α-cristobalite SiO2(101) with 4.9 single silanols per nm², Hf atom (in C7H12HfNS; bonded to N, 5 C and S, and to O of the surface) of the adsorbed product of the step O-Hf(C5H5)(NMe2)2* + H2S → O-Hf(C5H5)(NMe2)(SH)* + HNMe2 (earlier: HfCp(NMe2)3 binds at O-H and loses NMe2 as HNMe2), coverage 0.61 per nm² by r²SCAN ΔSCF on r²SCAN+rVV10 geometries (remark: its lab check passed, but had no case like this; its calibration, in a metal, may not carry over; the product may have lower forms; less sure for a transition metal in a compound) => core-level Hf 4f7/2 binding energy (from the vacuum level of the adsorbate-free surface, calibrated to one measured line) 21.68 eV
(-111)-oriented monoclinic HfO<sub>2</sub> with a hydroxylated surface holding 2.3 terminal OH, 2.3 bridged OH and 2.3 H<sub>2</sub>O per square nanometre, surface Hf atom (bonded to 6 O; 2.1 Å below the surface's top heavy atom; one of 3 alike) by r²SCAN ΔSCF on r²SCAN+rVV10 geometries (remark: its lab check passed, but had no case like this; its calibration, in a metal, may not carry over; less sure for a transition metal in a compound) => core-level Hf 4f7/2 binding energy (from the vacuum level, calibrated to one measured line) 21.13 eV